Compound	System	Functional	Remark	Result
Pd/Si-terminated Fe2P-type Pd2Si(0001) with 8.3 O atoms per nm², deposited at random and annealed	mean of 2 samples, cut with its top layer 1.75 Å above the next (Pd/Si) layer, termination variant 1, 145 Å² surface cell	PBEsol + Boltzmann transport	the same calculation in r2SCAN missed its lab check on pure metals	drift-momentum loss fraction 1 − p on electron scattering (specular = 0) 0.635; excess resistivity × film thickness per surface, thick-film limit 32.90 μΩ cm nm
fcc Ir(111) roughened by a compact island of about half a monolayer of its own atoms	surface cell area 102 Å²	PBEsol + spin-orbit coupling + Boltzmann transport	the same calculation in r2SCAN missed its lab check	drift-momentum loss fraction 1 − p on electron scattering (specular = 0) 0.806; excess resistivity × film thickness per surface, thick-film limit 5.02 μΩ cm nm
fcc Al(100) with 7.8 × 10¹⁴ O atoms/cm², randomly deposited and annealed	sample-averaged (N = 2), 128 Å² surface area per cell	LAK + Boltzmann transport	the same calculation in r2SCAN missed its lab check	drift-momentum loss fraction 1 − p on electron scattering (specular = 0) 0.741; excess resistivity × film thickness per surface, thick-film limit 8.59 μΩ cm nm
hcp ruthenium (11-20) surface beneath a thin melt-quenched layer of RuO₂	layer atom density 41 per nm², sample mean (N = 2), simulation cell area 80 Å²	LAK + Boltzmann transport	the same calculation in r2SCAN missed its lab check; a learned potential made the layer	drift-momentum loss fraction 1 − p on electron scattering (specular = 0) 0.773; dρ/d(1/t) per surface in the thick-film limit, averaged over transport directions 5.94 μΩ cm nm; (ρ − ρ_bulk)·d per surface of a thick film, current parallel to [0001] 3.41 μΩ cm nm; (ρ − ρ_bulk)·d per surface of a thick film, current parallel to [1-100] 8.46 μΩ cm nm
P-3m1 Pt2Al3(01-12) with one adsorbed Cl atom per cell	151 Å² surface cell	PBEsol + Boltzmann transport	the same calculation in r2SCAN missed its lab check on pure metals	drift-momentum loss fraction 1 − p on electron scattering (specular = 0) 0.544; dρ/d(1/t) per surface in the thick-film limit, averaged over transport directions 15.54 μΩ cm nm; (ρ − ρ_bulk)·d per surface of a thick film, current parallel to [2-1-10] 4.59 μΩ cm nm; (ρ − ρ_bulk)·d per surface of a thick film, current parallel to [01-1-1] 26.81 μΩ cm nm; per-defect diffuse scattering cross section 4.2 Å²; defect-induced increase in the resistivity-thickness product, scaled to a defect density of 1 nm⁻² 1.21 μΩ cm nm
MnP-type RhSi(010) with one adsorbed Cl atom per cell	142 Å² surface cell	PBEsol + Boltzmann transport	the same calculation in r2SCAN missed its lab check on pure metals	drift-momentum loss fraction 1 − p on electron scattering (specular = 0) 0.744; dρ/d(1/t) per surface in the thick-film limit, averaged over transport directions 142.61 μΩ cm nm; (ρ − ρ_bulk)·d per surface of a thick film, current parallel to [100] 235.23 μΩ cm nm; (ρ − ρ_bulk)·d per surface of a thick film, current parallel to [001] 49.99 μΩ cm nm; per-defect diffuse scattering cross section 1.6 Å²; defect-induced increase in the resistivity-thickness product, scaled to a defect density of 1 nm⁻² 3.01 μΩ cm nm
Al-terminated CsCl-type NiAl(111) roughened by a half-monolayer strip of its own atoms between two straight steps	terrace width of about 14.0 Å, 114 Å² surface unit cell	LAK + Boltzmann transport	the same calculation in r2SCAN missed its lab check on pure metals	drift-momentum loss fraction 1 − p on electron scattering (specular = 0) 0.807; dρ/d(1/t) per surface in the thick-film limit, averaged over transport directions 12.80 μΩ cm nm; surface-induced resistivity increment times thickness, Δρs·d, per surface (thick film, step-parallel transport along [10-1]) 10.71 μΩ cm nm; single-surface contribution to Δρ·d in a thick film with [1-21] current transverse to the steps 14.91 μΩ cm nm
D513 Cu2Al3(11-20) with one adsorbed O atom per cell	surface cell area 142 Å²	PBEsol + Boltzmann transport	the same calculation in r2SCAN missed its lab check on pure metals; a wider cell would probably scatter more	drift-momentum loss fraction 1 − p on electron scattering (specular = 0) 0.431; dρ/d(1/t) per surface in the thick-film limit, averaged over transport directions 11.59 μΩ cm nm; (ρ − ρ_bulk)·d per surface of a thick film, current parallel to [0001] 15.34 μΩ cm nm; (ρ − ρ_bulk)·d per surface of a thick film, current parallel to [1-100] 7.80 μΩ cm nm; per-defect diffuse scattering cross section 21.9 Å²; defect-induced increase in the resistivity-thickness product, scaled to a defect density of 1 nm⁻² 5.89 μΩ cm nm
LuSi(110)-Si (CrB prototype), flat clean surface	termination with the outermost layer 0.60 Å above the (Si) layer beneath it, primitive surface unit cell	PBEsol + Boltzmann transport	the same calculation in r2SCAN missed its lab check on pure metals	drift-momentum loss fraction 1 − p on electron scattering (specular = 0) 0.606; dρ/d(1/t) per surface in the thick-film limit, averaged over transport directions 16.41 μΩ cm nm; (ρ − ρ_bulk)·d per surface of a thick film, current parallel to [001] 1.58 μΩ cm nm; (ρ − ρ_bulk)·d per surface of a thick film, current parallel to [1-10] 31.25 μΩ cm nm; degree of diffuse electron scattering 1 - p without relaxation (0 when purely specular) 0.609; slope of film resistivity versus inverse thickness per surface, thick-film limit, if surface scattering were fully diffuse 27.08 μΩ cm nm
CsCl-type RuAl(211) with a flat, clean surface	primitive surface cell	r²SCAN + Boltzmann transport	this method missed its lab check on pure metals	drift-momentum loss fraction 1 − p on electron scattering (specular = 0) 0.778; dρ/d(1/t) per surface in the thick-film limit, averaged over transport directions 8.53 μΩ cm nm; (ρ − ρ_bulk)·d per surface of a thick film, current parallel to [01-1] 7.56 μΩ cm nm; (ρ − ρ_bulk)·d per surface of a thick film, current parallel to [1-1-1] 9.49 μΩ cm nm; degree of diffuse electron scattering 1 - p without relaxation (0 when purely specular) 0.804; slope of film resistivity versus inverse thickness per surface, thick-film limit, if surface scattering were fully diffuse 10.96 μΩ cm nm
Pmmn Cu3Al(100) with a flat, clean surface	92 Å² surface cell, with the a axis shorter than b	LAK + Boltzmann transport	the same calculation in r2SCAN missed its lab check on pure metals	drift-momentum loss fraction 1 − p on electron scattering (specular = 0) 0.104; dρ/d(1/t) per surface in the thick-film limit, averaged over transport directions 1.83 μΩ cm nm; (ρ − ρ_bulk)·d per surface of a thick film, current parallel to [001] 1.45 μΩ cm nm; (ρ − ρ_bulk)·d per surface of a thick film, current parallel to [010] 2.22 μΩ cm nm; degree of diffuse electron scattering 1 - p without relaxation (0 when purely specular) 0.103; slope of film resistivity versus inverse thickness per surface, thick-film limit, if surface scattering were fully diffuse 17.66 μΩ cm nm
CsCl-type IrAl(110) with one adsorbed Ir atom per cell	101 Å² surface cell	PBEsol + spin-orbit coupling + Boltzmann transport	the same calculation in r2SCAN missed its lab check on pure metals; a wider cell would probably scatter more	drift-momentum loss fraction 1 − p on electron scattering (specular = 0) 0.248; dρ/d(1/t) per surface in the thick-film limit, averaged over transport directions 10.76 μΩ cm nm; (ρ − ρ_bulk)·d per surface of a thick film, current parallel to [001] 5.56 μΩ cm nm; (ρ − ρ_bulk)·d per surface of a thick film, current parallel to [1-10] 15.82 μΩ cm nm; per-defect diffuse scattering cross section 5.5 Å²; defect-induced increase in the resistivity-thickness product, scaled to a defect density of 1 nm⁻² 2.38 μΩ cm nm
F/RhAl(110), CsCl-type substrate, one adsorbed F atom per cell	surface cell area 100 Å²	PBEsol + Boltzmann transport	the same calculation in r2SCAN missed its lab check on pure metals; a wider cell would probably scatter more	drift-momentum loss fraction 1 − p on electron scattering (specular = 0) 0.258; dρ/d(1/t) per surface in the thick-film limit, averaged over transport directions 7.15 μΩ cm nm; (ρ − ρ_bulk)·d per surface of a thick film, current parallel to [001] 8.15 μΩ cm nm; (ρ − ρ_bulk)·d per surface of a thick film, current parallel to [1-10] 6.13 μΩ cm nm; per-defect diffuse scattering cross section 15.7 Å²; defect-induced increase in the resistivity-thickness product, scaled to a defect density of 1 nm⁻² 4.33 μΩ cm nm
fcc Ir(110) substrate with a thin melt-and-quench TiN coating	layer atom density 45 per nm², sample mean (N = 2), simulation cell area 125 Å²	LAK + Boltzmann transport	the same calculation in r2SCAN missed its lab check; a learned potential made the layer; so thin a layer can crystallize, which makes the result depend on the cell	drift-momentum loss fraction 1 − p on electron scattering (specular = 0) 0.655; dρ/d(1/t) per surface in the thick-film limit, averaged over transport directions 4.64 μΩ cm nm; (ρ − ρ_bulk)·d per surface of a thick film, current parallel to [1-10] 3.66 μΩ cm nm; (ρ − ρ_bulk)·d per surface of a thick film, current parallel to [001] 5.63 μΩ cm nm
C54 TiSi2(001) under a thin melt-quenched SiOCH layer	layer of 53 atoms per nm², mean of 2 samples, 157 Å² surface cell, with a the shortest axis and c the longest	r²SCAN + Boltzmann transport	this method missed its lab check on pure metals; a learned potential made the layer; the bare face reconstructs in this cell	drift-momentum loss fraction 1 − p on electron scattering (specular = 0) 0.786; dρ/d(1/t) per surface in the thick-film limit, averaged over transport directions 12.91 μΩ cm nm; (ρ − ρ_bulk)·d per surface of a thick film, current parallel to [100] 14.19 μΩ cm nm; (ρ − ρ_bulk)·d per surface of a thick film, current parallel to [010] 11.62 μΩ cm nm
O adsorbed on fluorite-type CoSi₂(110) (one atom per surface cell)	surface cell area 120 Å²	r²SCAN + Boltzmann transport	this method missed its lab check on pure metals; the bare face reconstructs in this cell	drift-momentum loss fraction 1 − p on electron scattering (specular = 0) 0.447; dρ/d(1/t) per surface in the thick-film limit, averaged over transport directions 7.76 μΩ cm nm; (ρ − ρ_bulk)·d per surface of a thick film, current parallel to [1-10] 5.56 μΩ cm nm; (ρ − ρ_bulk)·d per surface of a thick film, current parallel to [001] 10.04 μΩ cm nm; per-defect diffuse scattering cross section 17.7 Å²; defect-induced increase in the resistivity-thickness product, scaled to a defect density of 1 nm⁻² 3.08 μΩ cm nm
Al-terminated θ-CuAl2(100) roughened by 0.5 monolayer of its own atoms on random lattice sites	mean of 2 samples, cut with its top layer 1.09 Å above the next (Al) layer, 115 Å² surface cell	LAK + Boltzmann transport	the same calculation in r2SCAN missed its lab check on pure metals; the bare face reconstructs in this cell	drift-momentum loss fraction 1 − p on electron scattering (specular = 0) 0.769; dρ/d(1/t) per surface in the thick-film limit, averaged over transport directions 11.44 μΩ cm nm; (ρ − ρ_bulk)·d per surface of a thick film, current parallel to [001] 10.27 μΩ cm nm; (ρ − ρ_bulk)·d per surface of a thick film, current parallel to [010] 12.62 μΩ cm nm
smooth, adsorbate-free (100)-oriented BCC Mo surface	primitive surface mesh	PBEsol + Boltzmann transport	the same calculation in r2SCAN missed its lab check; the bare face reconstructs in a wider cell	drift-momentum loss fraction 1 − p on electron scattering (specular = 0) 0.718; excess resistivity × film thickness per surface, thick-film limit 8.80 μΩ cm nm; degree of diffuse electron scattering 1 - p without relaxation (0 when purely specular) 0.651; slope of film resistivity versus inverse thickness per surface, thick-film limit, if surface scattering were fully diffuse 12.25 μΩ cm nm
fcc Cu(100) roughened by a two-layer-high mound of about one monolayer of its own atoms	surface cell area 102 Å²	r²SCAN + Boltzmann transport	this method missed its lab check	drift-momentum loss fraction 1 − p on electron scattering (specular = 0) 0.756; excess resistivity × film thickness per surface, thick-film limit 8.63 μΩ cm nm
hcp Ru(0001) under a graphene monolayer	surface cell area 101 Å²	LAK + Boltzmann transport	the same calculation in r2SCAN missed its lab check	drift-momentum loss fraction 1 − p on electron scattering (specular = 0) 0.319; excess resistivity × film thickness per surface, thick-film limit 2.28 μΩ cm nm
Si-terminated fluorite NiSi2(111) with one surface Ni vacancy per cell	termination with the outermost layer 0.78 Å above the (Ni) layer beneath it, 151 Å² surface supercell	r²SCAN + Boltzmann transport	this method missed its lab check on pure metals	drift-momentum loss fraction 1 − p on electron scattering (specular = 0) 0.569; excess resistivity × film thickness per surface, thick-film limit 17.25 μΩ cm nm; per-defect diffuse scattering cross section 11.1 Å²; defect-induced increase in the resistivity-thickness product, scaled to a defect density of 1 nm⁻² 3.36 μΩ cm nm
Si-terminated MnP-type NiSi(001) with 15.6 O atoms per nm², deposited at random and annealed	configurational average over 2 samples, terminating layer 0.59 Å above the subsurface (Ni) layer as cut, surface cell of 103 Å²	PBEsol + Boltzmann transport	the same calculation in r2SCAN missed its lab check on pure metals; the bare face reconstructs in this cell	drift-momentum loss fraction 1 − p on electron scattering (specular = 0) 0.539; dρ/d(1/t) per surface in the thick-film limit, averaged over transport directions 9.35 μΩ cm nm; (ρ − ρ_bulk)·d per surface of a thick film, current parallel to [010] 13.96 μΩ cm nm; (ρ − ρ_bulk)·d per surface of a thick film, current parallel to [100] 4.69 μΩ cm nm
Al-terminated D022 Al3Ti(001) with a flat, clean surface	primitive surface cell	LAK + Boltzmann transport	the same calculation in r2SCAN missed its lab check on pure metals	drift-momentum loss fraction 1 − p on electron scattering (specular = 0) 0.228; excess resistivity × film thickness per surface, thick-film limit 5.46 μΩ cm nm; degree of diffuse electron scattering 1 - p without relaxation (0 when purely specular) 0.236; slope of film resistivity versus inverse thickness per surface, thick-film limit, if surface scattering were fully diffuse 23.98 μΩ cm nm
I4/mmm Pt2Si(112) roughened by 0.5 monolayer of its own atoms on random lattice sites	mean of 2 samples, 137 Å² surface cell	r²SCAN + Boltzmann transport	this method missed its lab check on pure metals	drift-momentum loss fraction 1 − p on electron scattering (specular = 0) 0.888; dρ/d(1/t) per surface in the thick-film limit, averaged over transport directions 26.62 μΩ cm nm; (ρ − ρ_bulk)·d per surface of a thick film, current parallel to [11-1] 23.85 μΩ cm nm; (ρ − ρ_bulk)·d per surface of a thick film, current parallel to [1-10] 29.33 μΩ cm nm
hcp Ru(10-11) with a flat, clean surface	cut with its top layer 0.34 Å above the next, primitive surface cell	r²SCAN + Boltzmann transport	this method missed its lab check	drift-momentum loss fraction 1 − p on electron scattering (specular = 0) 0.520; dρ/d(1/t) per surface in the thick-film limit, averaged over transport directions 4.69 μΩ cm nm; (ρ − ρ_bulk)·d per surface of a thick film, current parallel to [1-210] 4.01 μΩ cm nm; (ρ − ρ_bulk)·d per surface of a thick film, current parallel to [10-1-2] 5.37 μΩ cm nm; degree of diffuse electron scattering 1 - p without relaxation (0 when purely specular) 0.524; slope of film resistivity versus inverse thickness per surface, thick-film limit, if surface scattering were fully diffuse 9.01 μΩ cm nm
face-centered cubic Rh(100) with a commensurate 1×1 adlayer of atomic oxygen (one atom per cell)	primitive surface mesh	r²SCAN + Boltzmann transport	this method missed its lab check; the layer's order was imposed; the layer has no moiré or disorder to scatter from	drift-momentum loss fraction 1 − p on electron scattering (specular = 0) 0.372; excess resistivity × film thickness per surface, thick-film limit 2.48 μΩ cm nm
bcc W(110) with a thin TaN capping layer made by melt-quenching	layer atom density 44 per nm², sample mean (N = 2), simulation cell area 114 Å²	PBEsol + spin-orbit coupling + Boltzmann transport	the same calculation in r2SCAN missed its lab check; a learned potential made the layer	drift-momentum loss fraction 1 − p on electron scattering (specular = 0) 0.700; dρ/d(1/t) per surface in the thick-film limit, averaged over transport directions 11.04 μΩ cm nm; (ρ − ρ_bulk)·d per surface of a thick film, current parallel to [001] 12.86 μΩ cm nm; (ρ − ρ_bulk)·d per surface of a thick film, current parallel to [1-10] 9.21 μΩ cm nm
C11b MoSi2(100) with a flat, clean surface	primitive surface cell	LAK + Boltzmann transport	the same calculation in r2SCAN missed its lab check on pure metals	drift-momentum loss fraction 1 − p on electron scattering (specular = 0) 0.036; dρ/d(1/t) per surface in the thick-film limit, averaged over transport directions 3.36 μΩ cm nm; (ρ − ρ_bulk)·d per surface of a thick film, current parallel to [010] 1.07 μΩ cm nm; (ρ − ρ_bulk)·d per surface of a thick film, current parallel to [001] 5.67 μΩ cm nm; degree of diffuse electron scattering 1 - p without relaxation (0 when purely specular) 0.049; slope of film resistivity versus inverse thickness per surface, thick-film limit, if surface scattering were fully diffuse 93.00 μΩ cm nm
I4/mmm Pt2Si(112) under a thin melt-quenched Al2O3 layer	layer atom density 51 per nm², sample mean (N = 2), simulation cell area 137 Å²	PBEsol + spin-orbit coupling + Boltzmann transport	the same calculation in r2SCAN missed its lab check on pure metals; a learned potential made the layer	drift-momentum loss fraction 1 − p on electron scattering (specular = 0) 0.866; dρ/d(1/t) per surface in the thick-film limit, averaged over transport directions 26.98 μΩ cm nm; (ρ − ρ_bulk)·d per surface of a thick film, current parallel to [11-1] 25.67 μΩ cm nm; (ρ − ρ_bulk)·d per surface of a thick film, current parallel to [1-10] 28.33 μΩ cm nm
thin melt-quenched Ti film on fcc Rh(100)	layer atom density 26 per nm², sample mean (N = 2), simulation cell area 116 Å²	LAK + Boltzmann transport	the same calculation in r2SCAN missed its lab check; a learned potential made the layer; so thin a layer can crystallize, which makes the result depend on the cell; the samples are probably one ordered structure	drift-momentum loss fraction 1 − p on electron scattering (specular = 0) 0.694; excess resistivity × film thickness per surface, thick-film limit 4.58 μΩ cm nm
bare FeB-type TiSi(010) with an atomically flat surface	primitive surface mesh	PBEsol + Boltzmann transport	the same calculation in r2SCAN missed its lab check on pure metals	drift-momentum loss fraction 1 − p on electron scattering (specular = 0) 0.373; dρ/d(1/t) per surface in the thick-film limit, averaged over transport directions 22.14 μΩ cm nm; (ρ − ρ_bulk)·d per surface of a thick film, current parallel to [001] 26.19 μΩ cm nm; (ρ − ρ_bulk)·d per surface of a thick film, current parallel to [100] 18.12 μΩ cm nm; degree of diffuse electron scattering 1 - p without relaxation (0 when purely specular) 0.365; slope of film resistivity versus inverse thickness per surface, thick-film limit, if surface scattering were fully diffuse 59.31 μΩ cm nm
Pnma Rh2Si(010) with a flat, clean surface	primitive surface mesh	LAK + Boltzmann transport	the same calculation in r2SCAN missed its lab check on pure metals	drift-momentum loss fraction 1 − p on electron scattering (specular = 0) 0.465; dρ/d(1/t) per surface in the thick-film limit, averaged over transport directions 11.14 μΩ cm nm; (ρ − ρ_bulk)·d per surface of a thick film, current parallel to [100] 15.66 μΩ cm nm; (ρ − ρ_bulk)·d per surface of a thick film, current parallel to [001] 6.68 μΩ cm nm; degree of diffuse electron scattering 1 - p without relaxation (0 when purely specular) 0.487; slope of film resistivity versus inverse thickness per surface, thick-film limit, if surface scattering were fully diffuse 23.96 μΩ cm nm